| Compound | Symmetry | Functional | Remark | Result |
|---|---|---|---|---|
| SnThLi$_2$Cl$_8$ | P-1 | r²SCAN with spin–orbit coupling | - | valence spin splitting 0.00 meV; valence spin splitting coefficient α 0.00 eV Å; conduction spin splitting 0.00 meV; conduction spin splitting coefficient α 0.00 eV Å |
| Ga$_2$CuPd$_4$Ni | P4/mmm | r2SCAN | - | net magnetic moment 0.0 μB per atom |
| In$_8$RhCa$_2$ | P4/mmm | r2SCAN | - | reflectance (450 nm) 72 %; reflectance (550 nm) 77 %; reflectance (633 nm) 75 %; reflectance (650 nm) 75 % |
| BaSm2Ti3O10 | Cmcm | r2SCAN | 4f levels left out | energy above hull 18 meV/atom; density 5.95 g/cm³ |